Formula & Space group & System & Functional & Result \\
\hline
Pb$_{2}$STe & No. 166 & - & r2SCANh & computed largest energy gap near the Fermi level 1.158 eV; computed energy separation between the highest filled and lowest empty states 1.158 eV \\
Ag$_{2}$Ga$_{4}$Sc$_{3}$(001) & No. 12 & 7.3 Å thin film & r2SCAN meta-GGA & vacuum work function 4.23 eV \\
Z-phase CrNTa(100) & No. 129 & 12.0 Å thin film & MACE-MPA-0 (machine-learned potential) & surface energy σ 2.54 J m⁻² \\
AlCs$_{6}$Sb$_{3}$ & No. 11 & - & HSE06 hybrid DFT & computed largest energy gap near the Fermi level 1.102 eV; computed energy separation between the highest filled and lowest empty states 1.102 eV \\
InSSbTe$_{2}$ & No. 1 & - & r2SCAN+D3(BJ) & unit-cell edge length a 4.128 angstrom; length of lattice vector b 7.083 angstrom; lattice parameter c 10.20 angstrom \\
ZrRhAs & Pnma & (010) surface, 5.9 Å film & MS-B86bl & electronic density of states near the Fermi level (within about 0.2 eV) 0.587 states/eV per atom \\
Mg4PtSi2 & R-3m & (11-20) surface, 6.6 Å film & HISS & computed energy band gap 0.00 eV \\
BiO$_{8}$SbY$_{2}$ & No. 65 & - & HSE06 hybrid DFT & heat of formation -2.18 eV per atom \\